Simulation summary

## La4Mn3O12 (C2/m)
r2SCAN meta-GGA results
bulk modulus B$_0$: 149 GPa

## Mo$_3$GaSi$_5$ (0001) (No. 154)
r2SCAN meta-GGA results
H adsorption energy (r2SCAN): -0.19 eV

## HoHfPt6 (P4/mmm)
r2SCAN meta-GGA results
crystal density: 19.07 g/cm3
E$_{hull}$ (compound itself excluded from the hull): -4 meV per atom
density of states at the Fermi level: 0.39 per eV per atom

## Hf3TaSi4As4 (P4mm)
r2SCAN meta-GGA results
crystal density: 9.07 g/cm3
E$_{hull}$ (compound itself excluded from the hull): 11 meV per atom
E$_{coh}$ per atom: 5.47 eV/atom
density of states at the Fermi level: 0.28 per eV per atom

## Fe$_2$Co (No. 164)
r2SCAN meta-GGA results
√⟨v_F²⟩: 7.77 10⁵ m/s
a-axis plasma frequency: 6.10 eV
plasma frequency along the b axis: 6.10 eV
Drude plasma frequency for E ∥ c: 5.88 eV

## Zr3Tl2B4 (R-3m)
r2SCAN meta-GGA results
net magnetization: 0.0 μ_B/atom

## Nb$_3$Ag (No. 223)
r2SCAN meta-GGA results
bulk modulus B$_0$: 173 GPa

## ErPd3Si2 (Imma)
r2SCAN meta-GGA results
volume per atom: 16 Å3/atom

## PdAlO$_4$ (No. 109)
r2SCAN meta-GGA results
volume per atom: 10 Å3/atom

## ScSnTe$_2$ (No. 166)
r2SCAN meta-GGA results
formation enthalpy: -0.7 eV/atom

## Cu$_7$O$_8$ (No. 12)
r2SCAN+U+rVV10 results
crystal density: 6.02 g/cm3
density of states at the Fermi level: 0.139 per eV per atom

## Li$_3$Mg$_2$Ir (No. 166)
r2SCAN meta-GGA results
formation enthalpy: -0.1 eV/atom

## Ba4InN2 (C2/m)
r2SCAN+rVV10 results
bulk modulus B$_0$: 24 GPa

## Bi$_6$Mo$_2$O$_{15}$ (No. 1)
r2SCAN+rVV10 results
crystal density: 8.02 g/cm3
E$_{coh}$ per atom: 4.65 eV/atom
experiment: Bi6Mo2O15 (P2/c): density = 7.6 g/cm³ (single crystal)

## Li$_2$MgZnP$_2$ (No. 122)
r2SCAN+rVV10 results
shear modulus: 51 GPa
modulus of elasticity: 120 GPa

## KSc4GeAs2Te2 (R-3m)
r2SCAN meta-GGA results
crystal density: 4.67 g/cm3
E$_{hull}$ (compound itself excluded from the hull): 97 meV per atom
E$_{coh}$ per atom: 4.43 eV/atom
density of states at the Fermi level: 0.23 per eV per atom

## K$_2$LiTe (No. 160)
r2SCAN+rVV10 results
bulk modulus B$_0$: 11 GPa

## Cu$_3$POSe$_3$ (No. 8)
HSE06 hybrid DFT results
theoretical band gap: 1.3 eV

## WRe$_3$Fe$_4$P$_4$ (110) (No. 26), non-spin-polarized
r2SCAN meta-GGA results
specific surface energy: 2.7 J m⁻²

## Bi$_{20}$Se$_3$ (No. 164)
r2SCAN+D4 results
volume per atom: 35 Å3/atom

## Si(SO$_4$)$_2$ (No. 58)
HSEsol results
formation enthalpy: -1.7 eV/atom

## Sb$_2$Si$_2$O$_7$ (001) (No. 2)
r2SCAN meta-GGA results
energy of adsorption of H$_2$O: -0.61 eV

## Sr$_2$ZrGeO$_6$ (No. 62)
HSE06 hybrid DFT results
theoretical min. direct gap: 5.24 eV
theoretical band-gap energy (incl. SOC): 5.24 eV

## Y$_{11}$Ga$_{20}$TiO$_{48}$ (No. 22)
DFT (PBEsol) results
crystal density: 5.80 g/cm3
E$_{hull}$ (compound itself excluded from the hull): 22 meV per atom

## BaPtSi (No. 64)
r2SCAN meta-GGA results
E$_{surf}$ for the lowest-energy termination of the most easily formed face: 0.53 J m⁻²
Φ (lowest-energy face, lowest-energy termination): 1.11 eV

## KMg$_{12}$O$_{10}$F$_5$ (No. 123)
r2SCAN meta-GGA results
formation enthalpy: -3.1 eV/atom

## NaInGeO$_4$ (010) (No. 62), alt. termination
r2SCAN meta-GGA results
remark: may be polar
specific surface energy: 1.2 J m⁻²

## Bi$_7$Cu$_8$TcO$_8$Se$_8$ (No. 99)
HSE06 hybrid DFT results
theoretical band gap: 1.0 eV

## Ba$_3$Y$_2$O$_5$Cl$_2$ (No. 139)
HSE06 hybrid DFT results
theoretical band gap: 5.2 eV

## BaCuGe (10$\bar{1}$2) (No. 194)
DFT (PBEsol) results
electron work function: 3.1 eV

## TiIr (No. 65), slab: large
r2SCAN meta-GGA results
F adsorption energy (r2SCAN): -1.82 eV

## LaAsS (No. 99)
r2SCAN+rVV10 results
formation enthalpy: -1.9 eV/atom